{"compound": "amorphous oxide of In and Ga in the atomic ratio 2:1", "system": "O atom (bonded to 2 In and 1 Ga; 2.93 Å from the defect) at an O vacancy holding one H (charge +1; as H on metal; the missing O was bonded to 1 In and 2 Ga; nearest metals Ga at 1.8 Å, Ga at 2.0 Å, In at 2.6 Å, In at 3.3 Å and In at 3.3 Å)", "method": "r²SCAN", "remark": "not checked against measurements; a learned potential made the glass; without the cell's charged background, about 0.2 eV higher per unit of positive charge; with the core hole its sign may differ", "initial-state contribution to the O 1s binding energy shift from the average over O atoms in the defect-free film [eV]": 0.04, "initial-state O 1s core-level shift (CLS) from the same atom's binding energy in the pristine structure [eV]": 0.10}
{"compound": "Ga2O3 in the amorphous phase", "system": "O atom (bonded to 3 Ga; 3.75 Å from the defect) at interstitial H (charge -1; as H on metal; nearest metals Ga at 1.5 Å, Ga at 2.4 Å, Ga at 3.1 Å, Ga at 3.2 Å and Ga at 3.3 Å)", "method": "r²SCAN", "remark": "not checked against measurements; a learned potential made the glass; usually not the lowest form at this charge; without the cell's charged background, about 0.2 eV higher per unit of positive charge; with the core hole its sign may differ", "initial-state contribution to the O 1s binding energy shift from the average over O atoms in the defect-free film [eV]": 0.12, "initial-state O 1s core-level shift (CLS) from the same atom's binding energy in the pristine structure [eV]": -0.32}